| Crystal | System | Theory | Remark | Ga 2p3/2 core ionization energy (relative to the vacuum level of the surface with no adsorbate, calibrated using one experimental peak) [eV] |
|---|---|---|---|---|
| GaAs(110) (clean surface) | surface Ga atom (bonded to 2 As, and to F of the adsorbate; 0.3 Å below the adsorbate-free surface's top heavy atom) beside reacted NF3 (split into FN (on As and Ga) and 2 × F (on Ga)), at a coverage of 0.74/nm² | PBEsol ΔSCF on r2SCAN+rVV10 geometries | its lab check passed, but had no case like this; its calibration, in a metal, may not carry over; other products may be lower | 1121.97 |
| GaN(10-10) (clean surface) | surface Ga atom (bonded to 3 N, and to Cl of the adsorbate; 0.1 Å below the adsorbate-free surface's top heavy atom) beside reacted AlCl3 (split into AlCl2 (on Ga and N) and Cl (on Ga)), at a coverage of 1.01/nm² | HSE06 ΔSCF on r2SCAN+rVV10 geometries | its lab check passed, but had no case like this; its calibration, in a metal, may not carry over; other products may be lower | 1122.60 |
| bare β-Ga2O3 (010) surface | surface Ga atom (bonded to 5 O; 1.7 Å below the adsorbate-free surface's top heavy atom) beside reacted SiHMe3 (split into C3H9Si (on O) and H (on Ga)), at a coverage of 0.73/nm² | PBEsol ΔSCF on r2SCAN+rVV10 geometries | its lab check passed, but had no case like this; the surface is metastable, as it has a lower form; its calibration, in a metal, may not carry over; other products may be lower | 1122.95 |